Computed values

Within HSE06@PBE, orthorhombic HfZrO₄(100) (space group Cmmm) (13.7 Å thin film) is found to have a CBM depth below vacuum of 2.95 eV.
Within HSE06@PBE, the (110) surface plane of diamond (C) (H-terminated 13.8 Å slab) is found to have a CBM depth below vacuum of 0.81 eV.
Within HSE06@PBE, zinc-blende MgSe(110) (space group F4̄3m) (10.5 Å thin film) is found to have a CBM depth below vacuum of 3.20 eV.
zinc-blende CdS(110) (8.2 Å thin film) was studied in DFT-PBE, where its CBM depth below vacuum equals 4.22 eV. When CdS (P63mc) is measured, the electron affinity is 4.5 eV (approximate value).
The (0001) surface plane of low quartz (SiO₂) (5.5 Å thin film) was studied in DFT (LDA), where its CBM depth below vacuum equals 5.07 eV. In experiments on SiO2 (amorphous), the electron affinity is 0.9 eV (300 K, approximate).
Within HSE06@PBE, hexagonal InGa₂P₃(101̄0) (space group P6₃mc) (10.2 Å thin film) is found to have a CBM depth below vacuum of 3.63 eV.
rhombohedral GaAlO₃(101̄1) (space group R3̄) (12.1 Å thin film) was studied in DFT-PBEsol, where its CBM depth below vacuum equals 4.40 eV.
cubic NaAgO(110) (space group F4̄3m) (6.0 Å thin film) was studied in DFT-PBE, where its CBM depth below vacuum equals 3.51 eV.
Within HSE06@PBE, hexagonal GaP(112̄0) (11.6 Å thin film) is found to have a CBM depth below vacuum of 3.64 eV. When GaP (zincblende, F-43m) is measured, the electron affinity is 3.65 eV (300 K).
ZnTe(110) (17.3 Å thin film) was studied in DFT-PBEsol, where its CBM depth below vacuum equals 3.57 eV. As measured, ZnTe (cubic, F-43m) has an electron affinity of 3.53 eV (298 K).
The (110) surface of cubic K2SiF6 (space group Fm-3m) (11.4 Å film) was studied in DFT-PBE, where its CBM depth below vacuum equals 1.40 eV.
Within HSE06@PBE, ferroelectric LiNbO₃(112̄0) (space group R3c) (5.1 Å thin film) is found to have a CBM depth below vacuum of 1.96 eV. In experiments on LiNbO3 (R3c), the electron affinity is 1.5 eV.
monoclinic NaSb(001) (space group P2₁/c) (11.0 Å thin film) was studied in HSE06@PBE, where its CBM depth below vacuum equals 2.46 eV.
orthorhombic GaAl₂PAs₂(010) (space group Imm2) (18.0 Å thin film) was studied in PBE+SOC, where its CBM depth below vacuum equals 4.22 eV.
The (001) surface of LuNbO4 (space group P2/c) (10.4 Å film) was studied in DFT-PBEsol, where its CBM depth below vacuum equals 3.94 eV.
wurtzite AlP(112̄0) (space group P6₃mc) (9.7 Å thin film) was studied in DFT-PBEsol, where its CBM depth below vacuum equals 4.02 eV.
trigonal ScAl₃N₄(112̄0) (space group P3m1) (6.4 Å thin film) was studied in DFT-HSE06, where its CBM depth below vacuum equals 2.10 eV.
A free-standing 2D crystal of HfS₂ was studied in HSE06@PBE, where its CBM depth below vacuum equals 4.75 eV.
A (001)-cut slab of AlN (~8 Å thick, outermost Al replaced by In) was studied in HSE06@PBE, where its CBM depth below vacuum equals 1.52 eV.
Within DFT-PBEsol, Ti substituting for Nb in a sheet of NbSe2Br2 (1 in 6) is found to have a CBM depth below vacuum of 4.68 eV.
Within HSEsol, rhombohedral Al₂CS(112̄0) (space group R3m) (3.5 Å thin film) is found to have a CBM depth below vacuum of 2.77 eV.
tetragonal SrTiO₃(100) (space group I4/mcm) (5.6 Å thin film) was studied in DFT-PBE, where its CBM depth below vacuum equals 2.40 eV. Experimentally, SrTiO3 (perovskite, Pm-3m) has an electron affinity of 4.1 eV.
tetragonal Sr₂ZrSnO₆(100) (space group I4/m) (8.7 Å thin film) was studied in DFT-PBE, where its CBM depth below vacuum equals 3.36 eV.
Within WC, trigonal GaAl₂P₃(112̄0) (space group P3m1) (7.8 Å thin film) is found to have a CBM depth below vacuum of 4.34 eV.